Simulation summary

Formula & System & Theory & Remark & a$_{iso}$(²⁷Al) [MHz] & Axial hyperfine coupling constant b of ²⁷Al with A∥ = a + 2b [MHz] \\
\hline
corundum (alumina) & arsenic atom occupying an aluminum lattice site, charge -3, spin 1/2, about C1 symmetry, nucleus: Al with 6 O at 1.83 to 1.98 Å, 4.56 Å from the atom with the most spin & PBEsol on HSE06 geometries & this charge is never the stable one; the isotropic part lacks core polarization & 31.6 & 1.39 \\